Within PBE, Al2CS (P3m1, trigonal) is found to have a G_H of 57.96 GPa, a Hill-averaged Young's modulus of 142.2 GPa, an elastic modulus C11 of 216.2 GPa, an elastic modulus C12 of 63.37 GPa and an elastic modulus C13 of 26.88 GPa.
Within PBE, ordered Sn0.2Ge0.8 (C2/m, monoclinic) (remark: doubtful) is found to have a DOS near E_F (about ±0.2 eV) of 0.051 states/eV per atom.
Within PBE, ordered In0.25Al0.25Ga0.5P (Cm, monoclinic) is found to have a cell parameter a of 14.74 Å, a b of 3.957 Å, a lattice constant c of 6.871 Å, a ρ of 3.793 g/cm^3, a nearest-neighbor distance averaged over all atoms of 2.404 Å and a conventional unit cell angle β of 117.7 °.
AgBiCs2I6 double perovskite was studied in HSE06@PBE, where its calculated band gap E_g equals 1.32 eV.
Within MACE-MPA-0 (machine-learned potential), a neutral O vacancy in sinoite (N2OSi2) (40-atom cell, chemical potentials of the pure elements) is found to have a formation enthalpy of 6.13 eV.
Cl substituting for C in CHf3N2 (C2/m, monoclinic) (on 1 of 5 sublattice sites) was studied in PET-OMat-S (machine-learned potential), where its substitution energy equals 3.00 eV.
Within HSE06, a 2D sheet of BiSbTe3 (R3m, rhombohedral) (number of layers: 3) is found to have a calculated band gap E_g of 0.55 eV.
Within PET-OMat-S (machine-learned potential), Si2TaTi (R-3m, rhombohedral) is found to have a B_0 of 127 GPa.
A neutral Si vacancy (next to 1 Ge and 3 Sn) in ordered Si0.5Ge0.25Sn0.25 (P3m1, trigonal) (36-atom cell, chemical potentials of the pure elements) was studied in PET-OMat-S (machine-learned potential), where its formation enthalpy equals 1.34 eV.
Within PBE+D3(BJ), ordered In0.5Al0.5Sb0.5As0.5 (Pmm2, orthorhombic) is found to have a calculated band gap E_g of 0.18 eV.
Within PBEsol, a neutral Ge vacancy in ordered Ge0.5Si2.5C (Amm2, orthorhombic) (32-atom cell, chemical potentials of the pure elements) is found to have a formation enthalpy of -0.42 eV.
Within rev-vdW-DF2, Al2Ge2S5 (P-3m1, trigonal) is found to have a ΔH_f of -0.77 eV atom⁻¹.